Relaxed structures from a DFT study of N2 adsorbed on Mo(110) precovered with 8.9 Cl per nm²

They can include metastable forms and reference structures, such as a clean host or a free molecule. Learned potentials proposed many of the starting structures, and made any amorphous part.

A slab (Cl10Mo64N2), relaxed in rev-vdW-DF2 with the first 32 atoms held:
76
Lattice="10.9074 0 0 -3.6358 10.2836 0 0 0 25" pbc="T T F"
Mo 0 0 6
Mo 2.727 0 6
Mo 5.454 0 6
Mo 8.181 0 6
Mo -0.909 2.571 6
Mo 1.818 2.571 6
Mo 4.545 2.571 6
Mo 7.272 2.571 6
Mo -1.818 5.142 6
Mo 0.909 5.142 6
Mo 3.636 5.142 6
Mo 6.363 5.142 6
Mo -2.727 7.713 6
Mo 0 7.713 6
Mo 2.727 7.713 6
Mo 5.454 7.713 6
Mo 0.909 1.285 8.226
Mo 3.636 1.285 8.226
Mo 6.363 1.285 8.226
Mo 9.089 1.285 8.226
Mo 0 3.856 8.226
Mo 2.727 3.856 8.226
Mo 5.454 3.856 8.226
Mo 8.181 3.856 8.226
Mo -0.909 6.427 8.226
Mo 1.818 6.427 8.226
Mo 4.545 6.427 8.226
Mo 7.272 6.427 8.226
Mo -1.818 8.998 8.226
Mo 0.909 8.998 8.226
Mo 3.636 8.998 8.226
Mo 6.363 8.998 8.226
Mo -0.893 2.573 10.428
Mo 7.284 2.562 10.445
Mo -1.816 5.141 10.438
Mo 3.62 5.153 10.416
Mo 0.013 7.704 10.396
Mo 1.819 10.282 10.438
Mo 4.548 10.268 10.427
Mo 2.708 0.025 10.503
Mo 10.893 0.01 10.518
Mo 1.817 2.565 10.477
Mo 4.545 2.561 10.491
Mo 6.373 5.145 10.491
Mo 0.926 5.163 10.467
Mo 2.712 7.689 10.466
Mo 5.459 7.715 10.477
Mo 8.151 7.723 10.503
Mo -0.039 3.811 12.5
Mo 3.666 9.049 12.499
Mo 3.659 1.268 12.62
Mo 9.096 1.282 12.627
Mo 5.4 3.894 12.565
Mo 7.296 6.412 12.62
Mo -0.891 6.473 12.646
Mo -1.77 8.964 12.55
Mo 0.872 8.966 12.646
Mo 6.401 1.33 12.66
Mo 8.152 3.806 12.66
Mo 2.769 3.877 12.673
Mo 1.814 6.43 12.66
Mo 4.539 6.38 12.673
Mo 0.862 1.312 12.871
Mo 6.321 9.034 12.87
Cl 4.966 0.259 14.539
Cl 8.682 5.515 14.539
Cl 2.539 2.267 14.598
Cl -0.625 2.486 14.598
Cl 6.531 3.095 14.608
Cl 3.076 5.538 14.621
Cl 5.98 7.134 14.597
Cl 0.508 7.353 14.607
Cl 4.715 10.045 14.594
Cl -2.8 9.696 14.656
N 6.682 8.597 17.803
N 6.019 9.473 17.862

A slab (Cl10Mo64N2), relaxed in rev-vdW-DF2 with the first 32 atoms held:
76
Lattice="10.9074 0 0 -3.6358 10.2836 0 0 0 25" pbc="T T F"
Mo 0 0 6
Mo 2.727 0 6
Mo 5.454 0 6
Mo 8.181 0 6
Mo -0.909 2.571 6
Mo 1.818 2.571 6
Mo 4.545 2.571 6
Mo 7.272 2.571 6
Mo -1.818 5.142 6
Mo 0.909 5.142 6
Mo 3.636 5.142 6
Mo 6.363 5.142 6
Mo -2.727 7.713 6
Mo 0 7.713 6
Mo 2.727 7.713 6
Mo 5.454 7.713 6
Mo 0.909 1.285 8.226
Mo 3.636 1.285 8.226
Mo 6.363 1.285 8.226
Mo 9.089 1.285 8.226
Mo 0 3.856 8.226
Mo 2.727 3.856 8.226
Mo 5.454 3.856 8.226
Mo 8.181 3.856 8.226
Mo -0.909 6.427 8.226
Mo 1.818 6.427 8.226
Mo 4.545 6.427 8.226
Mo 7.272 6.427 8.226
Mo -1.818 8.998 8.226
Mo 0.909 8.998 8.226
Mo 3.636 8.998 8.226
Mo 6.363 8.998 8.226
Mo 5.439 0.011 10.409
Mo 1.833 2.559 10.409
Mo 6.348 5.142 10.428
Mo -2.711 7.713 10.428
Mo 7.261 10.282 10.45
Mo 2.735 0.026 10.467
Mo 8.183 0.006 10.488
Mo 4.537 2.545 10.468
Mo 7.282 2.573 10.451
Mo 9.995 2.566 10.489
Mo 3.639 5.14 10.466
Mo -1.825 5.16 10.481
Mo 0.891 5.168 10.503
Mo -0.003 7.714 10.466
Mo 2.744 7.687 10.503
Mo 5.46 7.694 10.481
Mo 5.502 3.905 12.503
Mo -1.866 8.951 12.504
Mo 0.051 3.825 12.559
Mo 2.697 3.827 12.649
Mo 8.21 3.884 12.64
Mo 1.819 6.427 12.608
Mo 7.273 6.43 12.64
Mo 0.94 9.027 12.649
Mo 3.585 9.03 12.559
Mo 6.333 8.973 12.635
Mo 0.907 1.317 12.671
Mo 3.636 1.285 12.657
Mo 6.364 1.253 12.672
Mo 9.089 1.286 12.652
Mo -0.963 6.443 12.877
Mo 4.599 6.414 12.877
Cl 4.937 0.404 14.606
Cl 10.444 0.417 14.582
Cl 2.328 2.16 14.605
Cl 7.735 2.152 14.58
Cl -0.995 4.581 14.65
Cl 6.097 5.236 14.59
Cl 2.96 5.399 14.581
Cl 0.677 7.453 14.58
Cl -2.454 7.625 14.593
Cl 4.625 8.272 14.652
N 5.24 2.965 17.169
N 4.228 3.348 17.374

A slab (Cl10Mo64N2), relaxed in rev-vdW-DF2 with the first 32 atoms held:
76
Lattice="10.9074 0 0 -3.6358 10.2836 0 0 0 25" pbc="T T F"
Mo 0 0 6
Mo 2.727 0 6
Mo 5.454 0 6
Mo 8.181 0 6
Mo -0.909 2.571 6
Mo 1.818 2.571 6
Mo 4.545 2.571 6
Mo 7.272 2.571 6
Mo -1.818 5.142 6
Mo 0.909 5.142 6
Mo 3.636 5.142 6
Mo 6.363 5.142 6
Mo -2.727 7.713 6
Mo 0 7.713 6
Mo 2.727 7.713 6
Mo 5.454 7.713 6
Mo 0.909 1.285 8.226
Mo 3.636 1.285 8.226
Mo 6.363 1.285 8.226
Mo 9.089 1.285 8.226
Mo 0 3.856 8.226
Mo 2.727 3.856 8.226
Mo 5.454 3.856 8.226
Mo 8.181 3.856 8.226
Mo -0.909 6.427 8.226
Mo 1.818 6.427 8.226
Mo 4.545 6.427 8.226
Mo 7.272 6.427 8.226
Mo -1.818 8.998 8.226
Mo 0.909 8.998 8.226
Mo 3.636 8.998 8.226
Mo 6.363 8.998 8.226
Mo -0.893 2.572 10.428
Mo 7.285 2.562 10.445
Mo -1.816 5.141 10.437
Mo 3.62 5.153 10.417
Mo 0.012 7.704 10.396
Mo 1.819 10.282 10.437
Mo 4.549 10.268 10.428
Mo 2.708 0.025 10.504
Mo 10.893 0.01 10.518
Mo 1.817 2.565 10.478
Mo 4.545 2.561 10.491
Mo 6.372 5.145 10.491
Mo 0.926 5.163 10.466
Mo 2.713 7.689 10.467
Mo 5.459 7.715 10.478
Mo 8.15 7.723 10.504
Mo -0.039 3.811 12.5
Mo 3.666 9.05 12.5
Mo 3.659 1.268 12.621
Mo 9.098 1.279 12.627
Mo 5.4 3.894 12.565
Mo 7.296 6.411 12.621
Mo -0.892 6.471 12.645
Mo -1.77 8.965 12.551
Mo 0.873 8.968 12.645
Mo 6.4 1.328 12.656
Mo 8.153 3.807 12.657
Mo 2.77 3.877 12.673
Mo 1.812 6.431 12.659
Mo 4.54 6.38 12.674
Mo 0.862 1.311 12.873
Mo 6.323 9.033 12.874
Cl 4.966 0.261 14.541
Cl 8.682 5.514 14.54
Cl 2.538 2.268 14.599
Cl -0.625 2.487 14.597
Cl 6.54 3.089 14.602
Cl 3.069 5.543 14.619
Cl 5.98 7.133 14.599
Cl 0.505 7.356 14.605
Cl 4.719 10.043 14.597
Cl -2.803 9.694 14.659
N 4.943 4.466 17.454
N 4.298 3.586 17.595

A slab (Cl10Mo64N2), relaxed in rev-vdW-DF2 with the first 32 atoms held:
76
Lattice="10.9074 0 0 -3.6358 10.2836 0 0 0 25" pbc="T T F"
Mo 0 0 6
Mo 2.727 0 6
Mo 5.454 0 6
Mo 8.181 0 6
Mo -0.909 2.571 6
Mo 1.818 2.571 6
Mo 4.545 2.571 6
Mo 7.272 2.571 6
Mo -1.818 5.142 6
Mo 0.909 5.142 6
Mo 3.636 5.142 6
Mo 6.363 5.142 6
Mo -2.727 7.713 6
Mo 0 7.713 6
Mo 2.727 7.713 6
Mo 5.454 7.713 6
Mo 0.909 1.285 8.226
Mo 3.636 1.285 8.226
Mo 6.363 1.285 8.226
Mo 9.089 1.285 8.226
Mo 0 3.856 8.226
Mo 2.727 3.856 8.226
Mo 5.454 3.856 8.226
Mo 8.181 3.856 8.226
Mo -0.909 6.427 8.226
Mo 1.818 6.427 8.226
Mo 4.545 6.427 8.226
Mo 7.272 6.427 8.226
Mo -1.818 8.998 8.226
Mo 0.909 8.998 8.226
Mo 3.636 8.998 8.226
Mo 6.363 8.998 8.226
Mo 8.165 0.001 10.428
Mo -0.894 2.571 10.428
Mo 3.621 5.153 10.409
Mo 0.015 7.701 10.409
Mo -0.007 0.018 10.481
Mo 2.709 0.026 10.503
Mo 4.563 2.545 10.503
Mo 1.815 2.572 10.465
Mo 7.278 2.553 10.481
Mo 6.365 5.147 10.489
Mo 9.079 5.14 10.451
Mo 0.917 5.168 10.467
Mo 2.719 7.687 10.467
Mo 5.465 7.715 10.45
Mo 8.178 7.707 10.488
Mo 1.82 10.282 10.466
Mo -0.048 3.809 12.503
Mo 3.684 9.045 12.504
Mo 3.635 1.285 12.608
Mo 9.088 1.286 12.639
Mo 8.15 3.828 12.638
Mo 2.757 3.884 12.65
Mo 5.403 3.888 12.559
Mo -1.767 8.966 12.559
Mo 0.878 8.969 12.65
Mo 6.391 9.024 12.636
Mo 1.819 6.427 12.656
Mo 4.548 6.397 12.672
Mo 7.272 6.427 12.653
Mo -0.911 6.461 12.671
Mo 0.854 1.304 12.875
Mo 6.416 1.27 12.879
Cl 7.911 0.088 14.593
Cl 4.777 0.257 14.581
Cl 2.494 2.312 14.581
Cl -0.639 2.484 14.592
Cl 3.123 5.548 14.604
Cl 8.628 5.555 14.58
Cl 0.52 7.303 14.604
Cl 5.919 7.292 14.586
Cl -2.818 9.729 14.644
Cl 6.445 3.131 14.651
N -1.397 8.176 17.479
N -2.208 7.448 17.628

A slab (Cl10Mo64N2), relaxed in rev-vdW-DF2 with the first 32 atoms held:
76
Lattice="10.9074 0 0 -3.6358 10.2836 0 0 0 25" pbc="T T F"
Mo 0 0 6
Mo 2.727 0 6
Mo 5.454 0 6
Mo 8.181 0 6
Mo -0.909 2.571 6
Mo 1.818 2.571 6
Mo 4.545 2.571 6
Mo 7.272 2.571 6
Mo -1.818 5.142 6
Mo 0.909 5.142 6
Mo 3.636 5.142 6
Mo 6.363 5.142 6
Mo -2.727 7.713 6
Mo 0 7.713 6
Mo 2.727 7.713 6
Mo 5.454 7.713 6
Mo 0.909 1.285 8.226
Mo 3.636 1.285 8.226
Mo 6.363 1.285 8.226
Mo 9.089 1.285 8.226
Mo 0 3.856 8.226
Mo 2.727 3.856 8.226
Mo 5.454 3.856 8.226
Mo 8.181 3.856 8.226
Mo -0.909 6.427 8.226
Mo 1.818 6.427 8.226
Mo 4.545 6.427 8.226
Mo 7.272 6.427 8.226
Mo -1.818 8.998 8.226
Mo 0.909 8.998 8.226
Mo 3.636 8.998 8.226
Mo 6.363 8.998 8.226
Mo 2.752 0.034 10.445
Mo 10.899 0.004 10.428
Mo 1.816 2.56 10.405
Mo -2.694 7.741 10.378
Mo 1.809 10.28 10.414
Mo 4.532 2.543 10.48
Mo 7.261 2.577 10.505
Mo 9.957 2.578 10.498
Mo 3.65 5.125 10.49
Mo 6.368 5.149 10.455
Mo 0.879 5.165 10.508
Mo 9.073 5.155 10.498
Mo 0.007 7.707 10.453
Mo 2.747 7.671 10.492
Mo 5.464 7.691 10.454
Mo 4.553 10.277 10.491
Mo 7.365 6.568 12.545
Mo -1.835 8.97 12.466
Mo 3.6 1.242 12.637
Mo 0.89 1.304 12.641
Mo 9.088 1.286 12.633
Mo 5.36 3.699 12.622
Mo 0.015 3.847 12.559
Mo 1.846 6.404 12.616
Mo 0.956 8.982 12.646
Mo 3.623 9.002 12.559
Mo 6.383 1.149 12.692
Mo 2.605 3.813 12.669
Mo 6.36 8.991 12.65
Mo 8.089 3.949 12.804
Mo 4.671 6.364 12.793
Mo -0.912 6.48 12.885
Cl 6.543 5.387 14.501
Cl 4.872 0.275 14.586
Cl 10.444 0.38 14.553
Cl 2.244 2.12 14.588
Cl 7.805 2.075 14.594
N 5.013 3.2 14.625
Cl -1.036 4.596 14.649
Cl 3.048 5.432 14.566
Cl 0.731 7.404 14.595
Cl -2.323 7.782 14.608
Cl 4.7 8.226 14.62
N 4.912 3.065 15.737

A slab (Cl10Mo64N2), relaxed in rev-vdW-DF2 with the first 32 atoms held:
76
Lattice="10.9074 0 0 -3.6358 10.2836 0 0 0 25" pbc="T T F"
Mo 0 0 6
Mo 2.727 0 6
Mo 5.454 0 6
Mo 8.181 0 6
Mo -0.909 2.571 6
Mo 1.818 2.571 6
Mo 4.545 2.571 6
Mo 7.272 2.571 6
Mo -1.818 5.142 6
Mo 0.909 5.142 6
Mo 3.636 5.142 6
Mo 6.363 5.142 6
Mo -2.727 7.713 6
Mo 0 7.713 6
Mo 2.727 7.713 6
Mo 5.454 7.713 6
Mo 0.909 1.285 8.226
Mo 3.636 1.285 8.226
Mo 6.363 1.285 8.226
Mo 9.089 1.285 8.226
Mo 0 3.856 8.226
Mo 2.727 3.856 8.226
Mo 5.454 3.856 8.226
Mo 8.181 3.856 8.226
Mo -0.909 6.427 8.226
Mo 1.818 6.427 8.226
Mo 4.545 6.427 8.226
Mo 7.272 6.427 8.226
Mo -1.818 8.998 8.226
Mo 0.909 8.998 8.226
Mo 3.636 8.998 8.226
Mo 6.363 8.998 8.226
Mo -0.893 10.282 10.348
Mo 4.538 2.564 10.4
Mo 6.352 5.139 10.354
Mo -2.723 7.719 10.434
Mo 5.477 7.708 10.399
Mo 5.457 0.017 10.456
Mo 1.811 2.573 10.523
Mo 7.26 2.572 10.506
Mo 3.617 5.146 10.468
Mo 0.856 5.165 10.51
Mo 9.062 5.15 10.477
Mo -0.005 7.717 10.473
Mo 2.722 7.707 10.489
Mo -3.611 10.277 10.496
Mo 4.57 10.282 10.49
Mo -0.909 2.571 10.579
Mo 5.451 3.93 12.519
Mo 7.052 6.306 12.524
Mo -1.675 9.241 12.526
Mo 3.532 1.192 12.555
Mo 2.608 3.877 12.641
Mo 3.786 8.918 12.567
Mo 1.008 9.021 12.64
Mo 6.34 1.223 12.714
Mo 9.107 1.248 12.66
Mo -0.063 3.923 12.692
Mo 1.801 6.431 12.701
Mo -1.021 6.509 12.722
Mo 4.443 6.468 12.664
Mo 6.41 8.988 12.682
Mo 8.118 3.882 12.806
Mo 0.822 1.351 12.997
N 3.995 3.01 13.832
N 4.973 2.191 13.861
Cl 8.106 7.744 14.271
Cl 7.875 2.138 14.62
Cl 6.473 4.95 14.596
Cl 0.458 7.413 14.578
Cl 2.635 9.683 14.593
Cl 10.174 0.188 14.695
Cl 2.48 0.263 14.654
Cl 1.169 3.134 14.724
Cl -1.302 4.854 14.652
Cl 3.325 6.162 14.803

A slab (Cl10Mo64), relaxed in rev-vdW-DF2 with the first 32 atoms held:
74
Lattice="10.9074 0 0 -3.6358 10.2836 0 0 0 25" pbc="T T F"
Mo 0 0 6
Mo 2.727 0 6
Mo 5.454 0 6
Mo 8.181 0 6
Mo -0.909 2.571 6
Mo 1.818 2.571 6
Mo 4.545 2.571 6
Mo 7.272 2.571 6
Mo -1.818 5.142 6
Mo 0.909 5.142 6
Mo 3.636 5.142 6
Mo 6.363 5.142 6
Mo -2.727 7.713 6
Mo 0 7.713 6
Mo 2.727 7.713 6
Mo 5.454 7.713 6
Mo 0.909 1.285 8.226
Mo 3.636 1.285 8.226
Mo 6.363 1.285 8.226
Mo 9.089 1.285 8.226
Mo 0 3.856 8.226
Mo 2.727 3.856 8.226
Mo 5.454 3.856 8.226
Mo 8.181 3.856 8.226
Mo -0.909 6.427 8.226
Mo 1.818 6.427 8.226
Mo 4.545 6.427 8.226
Mo 7.272 6.427 8.226
Mo -1.818 8.998 8.226
Mo 0.909 8.998 8.226
Mo 3.636 8.998 8.226
Mo 6.363 8.998 8.226
Mo 5.439 0.011 10.408
Mo 1.833 2.559 10.409
Mo 6.348 5.142 10.428
Mo -2.711 7.713 10.428
Mo 7.261 10.282 10.45
Mo 2.735 0.026 10.467
Mo 8.183 0.006 10.488
Mo 4.537 2.545 10.468
Mo 7.282 2.573 10.451
Mo 9.995 2.566 10.489
Mo 3.639 5.14 10.466
Mo -1.825 5.16 10.481
Mo 0.891 5.168 10.503
Mo -0.003 7.714 10.466
Mo 2.744 7.687 10.503
Mo 5.46 7.694 10.481
Mo 5.502 3.905 12.503
Mo -1.866 8.951 12.504
Mo 0.051 3.825 12.559
Mo 2.697 3.827 12.649
Mo 8.21 3.884 12.64
Mo 1.819 6.427 12.608
Mo 7.273 6.43 12.64
Mo 0.94 9.027 12.649
Mo 3.585 9.03 12.559
Mo 6.333 8.973 12.635
Mo 0.907 1.317 12.671
Mo 3.636 1.285 12.657
Mo 6.364 1.253 12.672
Mo 9.089 1.286 12.652
Mo -0.963 6.443 12.877
Mo 4.599 6.414 12.877
Cl 4.937 0.404 14.606
Cl 10.444 0.417 14.582
Cl 2.328 2.16 14.605
Cl 7.735 2.152 14.58
Cl -0.995 4.581 14.65
Cl 6.097 5.236 14.59
Cl 2.96 5.399 14.581
Cl 0.677 7.453 14.58
Cl -2.454 7.625 14.593
Cl 4.625 8.272 14.652
